DFT results

- bare (0001) face of beta-Si$_{3}$N$_{4}$, surface N atom (bonded to 3 Si, and to Al of the adsorbate; 1.5 Å below the adsorbate-free surface's top heavy atom) beside the adsorbed product of the step AlMe2(OiPr) → AlMe(OiPr)* + Me*, at a coverage of 0.67/nm²: r2SCAN+rVV10 (remark: the surface is metastable, as it has a lower form; the product may have lower forms) min. N-Si bond distance 1.74 Å, longest N–Si bond 1.78 Å, N–Al(ads) bond length 2.30 Å